Calculated properties

crystal; system; theory; remark; result
amorphous GaZnO_x (Ga/Zn = 1/1); O atom (neighbours Ga at 1.77 Å (which has 4 O), Ga at 1.78 Å (4 O)), defect-free, melt-quenched sample 8, broadened by 1 eV, energy scale aligned to the experimental peak of ZnO; r²SCAN with half a core hole; "not checked against measurements; a learned potential made the glass"; "peak cross-section of the O K-edge absorption (1st of 3 peaks) 1.20 Mb; peak cross-section of the O K-edge absorption (2nd of 3 peaks) 0.56 Mb; peak cross-section of the O K-edge absorption (3rd of 3 peaks) 0.55 Mb"
bare Au(111); ordered monolayer of the carboxylic acid C13H23F3O2 (R-COOH → RCOO* + ½ H2, R = 12,12,12-trifluorododecyl), 4.58 molecules per nm², 1 per cell; rev-vdW-DF2; "this kind of calculation missed its lab check; without the herringbone reconstruction"; monolayer thickness (from the uncoated surface's top atom to the molecules', not counting H) 16.5 Å
CaMgSi₂O₆ glass; reaction Ca-O + NH3 → Ca-NH2 + H-O of one molecule with one Ca-O bond, one representative 2.41 Å Ca–O bond, attacked Ca bonded to 7 O, leaving O bonded to 1 Si and 3 Ca at 98°, 101° and 161° to the bond, molecule beside it, before reaction; r²SCAN+rVV10; "a learned potential made the glass; other bonds change too"; "distance from the attacked Ca to the leaving O 2.58 Å; distance from the attacked Ca to the molecule's N 2.68 Å; distance from the molecule's N to the transferred H 1.03 Å; distance from the leaving O to the transferred H 1.81 Å"
hydroxylated α-cristobalite SiO₂(101) (single silanols, 4.9 OH/nm²); "O atom (in C4H13N2O3Si; bonded to O and C) of the adsorbed product of the step O-SiH(NMe2)2* + O3 → O-SiH(NMe2)(NMeCH2-OOOH)* (earlier: SiH(NMe2)3 binds at O-H and loses NMe2 as HNMe2), θ = 0.61 nm⁻²"; HSE06 ΔSCF on r²SCAN+rVV10 geometries; "its lab check passed, but had no case like this; the product may have lower forms; less sure, as electrons probably drifted into a level that the hole pulls down"; "core-level O 1s binding energy (from the vacuum level of the adsorbate-free surface, calibrated to one measured line) 539.08 eV; core-level O 1s binding-energy shift (relative to the substrate's own line) 1.12 eV"
amorphous InGaO_x (In/Ga = 2/1); "O atom (bonded to 3 In and 1 Ga; 3.63 Å from the defect) at an O vacancy holding two H (charge 0; as two H on metals; the missing O was bonded to 1 In and 2 Ga; nearest metals Ga at 1.9 Å, Ga at 2.0 Å, In at 2.5 Å, In at 3.1 Å and In at 3.3 Å)"; HSE06 on r²SCAN geometries; "such values missed their lab check; a learned potential made the glass"; quadrupole coupling C_Q of ¹⁷O 2.02 MHz
clean Re(0001) single-crystal surface; ordered monolayer of the carboxylic acid C5H10O2 (R-COOH → RCOO* + ½ H2, R = butyl); rev-vdW-DF2; "not checked against measurements; a small difference, which magnifies errors"; "reaction energy per added molecule (on going from 3.81 to 4.36 per nm², negative if favourable) -2.2 eV; reaction energy per added molecule (on going from 4.36 to 5.08 per nm², negative if favourable) -1.4 eV"
CH2 adsorbed on Ru(0001) precovered with 1.3 cod per nm²; 1.59 nm² cell, cod: 1,5-cyclooctadiene; r²SCAN+rVV10//rev-vdW-DF2; "the same calculation in rev-vdW-DF2 missed its lab check on clean surfaces; the clean surface's cell may differ in width"; change in adsorption energy from the clean surface (positive if weaker) 0.09 eV
bare Cu(100); "Cl atom (in Cl2HSi; bonded to Si) of reacted SiHCl3 (split into Cl2HSi (on Cu) and Cl (on Cu)), coverage 0.99 per nm²"; PBEsol ΔSCF on r²SCAN+rVV10 geometries; "not checked against measurements; other products may be lower"; core-level Cl 2p3/2 binding-energy shift (relative to Cl bonded to Si in gaseous SiHCl3, after adding the adsorbate-free surface's work function) -2.93 eV
N on Si's site near the interface of pseudomorphic Si0.5Ge0.5 on Si(001); z = 3.1 Å into Si, with z = 0 at interface 1; HSE06; "one site in one model; one charge is only metastable; this method missed its lab check"; transition level above valence band of Si0.5Ge0.5 (+1/0) -0.07 eV
Ni substituting for one Al atom at a depth of 2.9 Å in Al-terminated NiAl(100); -; r²SCAN+rVV10 on rescaled rev-vdW-DF2 geometries; "the same calculation in rev-vdW-DF2 missed its lab check on pure metals; the clean slab may be magnetic"; substitution energy (Ni taken from ferromagnetic solid Ni, Al returned to solid Al) 0.98 eV
CH₃C(C)NH₂(a) → CH₃C(C)NH(a) + H(a) on the Pt(111) facet; -; rev-vdW-DF2; not checked against measurements; reaction energy (each species adsorbed separately) 0.56 eV
antipolar Pbca-Hf₀.₇₅Zr₀.₂₅O₂ with 3.12% of the host cations replaced by germanium; relaxed lattice parameters and positions (zero stress), one Hf₂₃Zr₈GeO₆₄ SQS, no configurational averaging; HSE06 on r²SCAN+rVV10 geometries; not checked against measurements; calculated band gap (counting any defect levels) 5.20 eV
amorphous InZnO_x (In/Zn = 5/1); "O atom (bonded to 3 In and 1 Zn; 3.33 Å from the defect) at an O vacancy (charge +2; the missing O was bonded to 4 In; nearest metals In at 2.0 Å, In at 2.5 Å, In at 2.9 Å, In at 3.0 Å and Zn at 3.2 Å)"; r2SCAN; "such values missed their lab check; a learned potential made the glass; includes a lasting rearrangement of the glass; the sign means little, as η is near 1"; "quadrupole coupling C_Q of ¹⁷O 1.52 MHz; field-gradient asymmetry η 1"
B migration along the coincidence-lattice interface of Cu(111) with Si-terminated 3C-SiC(111); 13:9 supercell match, relative rotation 13.9°, with the strain (-1.4% and -1.4%) applied to SiC; RPBE; "the same calculation in r2SCAN missed its lab check; an idealized interface"; "energy of the substitutional B above the most stable state of B there 0.66 eV; energy of the interstitial B above the most stable state of B there 0.00 eV"
ferroelectric LiNbO₃; K(Nb); HSE06; the host's gap is unsure; "transition level above valence band (+4/+2) 1.47 eV; transition level below conduction band (+4/+2) 3.66 eV; transition level above valence band (+2/0) 1.85 eV; transition level below conduction band (+2/0) 3.28 eV; transition level above valence band (0/-2) 2.10 eV; transition level below conduction band (0/-2) 3.03 eV"
hydroxylated anatase TiO2(001), with 4.7 terminal OH per nm²; "Cl atom (in Cl2HOTi; bonded to Ti; one of 2 alike) of the adsorbed product of the step O-TiCl3* + H2O → O-TiCl2(OH)* + HCl (earlier: TiCl4 binds at O-H and loses Cl as HCl), coverage 0.78 per nm²"; r²SCAN ΔSCF on r²SCAN+rVV10 geometries; "not checked against measurements; the real surface's full reconstruction is left out; the product may have lower forms"; "core-level Cl 2p3/2 binding-energy shift (relative to Cl bonded to Ti in gaseous TiCl4) -1.72 eV; initial-state part of the Cl 2p3/2 shift (relative to Cl bonded to Ti in gaseous TiCl4) -0.63 eV"